Task: estimate the PBEsol ΔSCF on r2SCAN geometries result for a pair made of a C substitutional on N and a B substitutional on Si in disilicon dinitride oxide (Si2N2O) (No. 36) (charge 0, atom: B with 1 O at 1.51 Å, 2 N at 1.56 to 1.57 Å and 1 C at 1.62 Å, part of the defect) (remark: such values missed their lab check, which had only other elements; less sure, as charge may have moved towards the hole).
Answer: B 1s core-level binding energy shift relative to substitutional B on the Si site in charge state -1 0.02 eV